Calculated properties

Crystal; Case; Functional; Remark; Harmonic vibrational wavenumber ν̃ [1/cm]
alpha-cristobalite SiO₂ (101) surface carrying 4.9 × 10¹⁴ single silanols/cm²; "band of the O-H stretch of weakly hydrogen-bonded OH bonded to Si (the lower in wavenumber of 2 such; one mode per cell) at the reacting site before the step O-H* + Ru(EtCp)(dmpd) → O-Ru(EtCp)* + Hdmpd (dmpd = 2,4-dimethylpentadienyl), supercell cross-section 1.6 nm²"; PBEsol; such values missed their lab check in r2SCAN+rVV10; 3493